Q: What does r2SCAN+D3(BJ) give for GeBiTe2Se [C2] (under biaxial strain of +0.5% in the (001) plane) (remark: without LO-TO splitting)?
A: The top zone-centre optical mode is 300 1/cm.

Q: What does DFT-PBEsol give for ferruccite (NaBF4) [Cmcm] (at 1.5 GPa) (remark: without LO-TO splitting)?
A: The top zone-centre optical mode is 1096 1/cm.

Task: estimate the DFT-r2SCAN result for Al5PAsSb3 [Imm2] (at 3 GPa) (remark: without LO-TO splitting).
Answer: top zone-centre optical mode 410 1/cm

Q: What does DFT-r2SCAN give for PtCaAs2O8 [C2/m] (remark: without LO-TO splitting)?
A: The top zone-centre optical mode is 941 1/cm.

Task: estimate the HSE06+D3(BJ) result for I8BrCl3 [P1] (remark: without LO-TO splitting).
Answer: top zone-centre optical mode 342 1/cm

Task: estimate the DFT-r2SCAN result for Sr5Se4Te [Immm] (+3.6% strain along the [001] axis, no transverse cell relaxation) (remark: without LO-TO splitting).
Answer: top zone-centre optical mode 169 1/cm

Q: What does DFT-r2SCAN give for WTa2Ti [P4/mmm] (lattice parameters set to TiTa2Cr values) (remark: without LO-TO splitting)?
A: The top zone-centre optical mode is 263 1/cm.

Q: What does DFT (LDA) give for Al2CuTa [P4/mmm] (remark: without LO-TO splitting)?
A: The top zone-centre optical mode is 380 1/cm.

Q: What does DFT-r2SCAN give for CoTa2 [I4/mcm] (under biaxial strain of -2% in the (110) plane) (remark: without LO-TO splitting)?
A: The top zone-centre optical mode is 351 1/cm.

Q: What does DFT-r2SCAN give for FeB-type titanium monosilicide (+1.6% biaxial strain in (100), no Poisson relaxation) (remark: without LO-TO splitting)?
A: The top zone-centre optical mode is 438 1/cm.

Task: estimate the PET-OMAD-S (machine-learned potential) result for Zn3Hg2S2Se3 [R3m] (remark: without LO-TO splitting).
Answer: top zone-centre optical mode 311 1/cm

Q: What does MACE-MPA-0 (machine-learned potential) give for AlNbO4 [Cmmm] (on the lattice of TiNbO4) (remark: without LO-TO splitting)?
A: The top zone-centre optical mode is 690 1/cm.

Task: estimate the DFT-PBEsol result for TaGe2 (tantalum digermanide) [Fddd] (remark: without LO-TO splitting).
Answer: top zone-centre optical mode 268 1/cm

Task: estimate the rev-vdW-DF2 result for NbAuAl2 [P4/mmm] (remark: without LO-TO splitting).
Answer: top zone-centre optical mode 280 1/cm

Q: What does DFT-PBEsol give for Cu2ZrSc3 [P4/mmm] (under biaxial strain of -1.2% in the (001) plane) (remark: without LO-TO splitting)?
A: The top zone-centre optical mode is 216 1/cm.

Task: estimate the r2SCAN+D3(BJ) result for Zn2SiGeSe6 [R3] (+1.5% uniaxial strain along [0001]) (remark: without LO-TO splitting).
Answer: top zone-centre optical mode 361 1/cm